First-principles data

transition-state theory on HSE06-D3(BJ)//r²SCAN+rVV10 with a CCSD(T) cluster correction gives the etch step (*O)3Si(CH3) + HCl(g) → (*O)3SiCl + CH4(g) (HCl replacing CH3) on amorphous SiO2 with 4.1 Si-CH3 per nm² (at the Si that starts bonded to O at 1.62, O at 1.64, O at 1.67 and C at 1.85 Å, whose 1.85 Å bond breaks, 1.45 nm² cell) (remark: r2SCAN+rVV10 missed its lab check on barriers; may include the release of crowding strain; one patch of a glass that a learned potential made; one site of one small amorphous model) a common logarithm of the rate in s⁻¹ per empty site for crossing the barrier from the gas at 1 Torr and 25 °C of -30.4, a common logarithm of the rate in s⁻¹ per empty site for crossing the barrier from the gas at 1 Torr and 250 °C of -16.2, a common logarithm of the rate in s⁻¹ per empty site for crossing the barrier from the gas at 1 Torr and 600 °C of -8.6, a decadic logarithm of the barrier-crossing rate constant in s⁻¹ from the adsorbed state at 25 °C of -25.4, a decadic logarithm of the barrier-crossing rate constant in s⁻¹ from the adsorbed state at 250 °C of -9.5 and a decadic logarithm of the barrier-crossing rate constant in s⁻¹ from the adsorbed state at 600 °C of -1.1.

transition-state theory on HSE06-D3(BJ)//r²SCAN+rVV10 predicts that the etch step (*Si)SiCl3 + Cl2(g) → *SiCl + SiCl4(g) (Cl2 breaking the last Si-Si back bond) on Si(111), with one H on each top Si atom (1.15 nm² cell) (remark: r2SCAN+rVV10 missed its lab check on barriers; a lower path may exist) has a log10 of the pseudo-first-order rate constant in s⁻¹ per free site, from the gas at 1 Torr and 25 °C of -16.4, a log10 of the pseudo-first-order rate constant in s⁻¹ per free site, from the gas at 1 Torr and 250 °C of -8.4, a log10 of the pseudo-first-order rate constant in s⁻¹ per free site, from the gas at 1 Torr and 600 °C of -3.9, a common logarithm of the elementary-step rate constant in s⁻¹ at 25 °C, referenced to the adsorbed state of -10.7, a common logarithm of the elementary-step rate constant in s⁻¹ at 250 °C, referenced to the adsorbed state of -1.0 and a common logarithm of the elementary-step rate constant in s⁻¹ at 600 °C, referenced to the adsorbed state of 4.3.

transition-state theory on rev-vdW-DF2//r²SCAN+rVV10 predicts that the reaction Si-H* + TiCl4 → Si-TiCl3* + HCl (ligand exchange on a hydrogen-ended surface) on H-terminated Si0.5Ge0.5(100)-(2×1) with one H per dimer atom (1.22 nm² supercell) (remark: not checked against measurements; one random arrangement of the alloy) has a lg(r/s⁻¹) per free surface site, gas → TS, 1 Torr, 100 °C of -13.5, a lg(r/s⁻¹) per free surface site, gas → TS, 1 Torr, 200 °C of -10.3, a lg(r/s⁻¹) per free surface site, gas → TS, 1 Torr, 300 °C of -8.1, a lg(r/s⁻¹) per free surface site, gas → TS, 1 Torr, 400 °C of -6.5, a log k (base 10, s⁻¹) referenced to the adsorbed state, T = 100 °C of -6.3 and a log k (base 10, s⁻¹) referenced to the adsorbed state, T = 200 °C of -2.2.